| crystal | system | method | remark | result |
|---|---|---|---|---|
| migration of Ta atoms through the bulk rhodium lattice | - | RPBE | the same calculation in r2SCAN missed its lab check | substitutional Ta energy relative to the most stable Ta site there 0.00 eV; energy of the Ta–vacancy complex on Rh sites above the most stable Ta configuration there 1.60 eV |
| Ta transport along the coincidence interface of Ru(0001) with TiN(111), Ti-terminated | matched at 16:13 surface cells, rotated by 13.9°, TiN strained by 0.3% and 0.3% | DFT-PBEsol | the same calculation in r2SCAN missed its lab check; an idealized interface | substitutional Ta energy relative to the most stable Ta site there 0.00 eV; energy of the Ta–vacancy complex on Ru sites above the most stable Ta configuration there 1.74 eV |